DFT results

CH3C(ads) → CH2C(ads) + H(ads) on the W(110) surface by harmonic transition-state theory on rev-vdW-DF2 (remark: this method missed its lab check on barriers) → log10 of the forward rate constant in s⁻¹ at 200 °C 7.0, log10 of the forward rate constant in s⁻¹ at 300 °C 7.9, log10 of the forward rate constant in s⁻¹ at 400 °C 8.5, log10 kb (s⁻¹ per site, unit coverages) at 300 °C 7.1